When V on Ta's site at the ⟨100⟩ edge dislocation in cubic Ta [Im-3m] (slip vector ⟨100⟩ on (011), line sense along ⟨011⟩, one defect per 9.3 Å of dislocation length) is calculated with GGA-PBEsol, the distance between V and its closest neighboring atom in the bulk is 2.79 Å and the Löwdin atomic charge on V (bulk) is 0.36 e.